Computed values

Q: What does HSE06 give for CdGeTeO6 (space group P312)?
A: The computed lowest direct bandgap is 4.363 eV.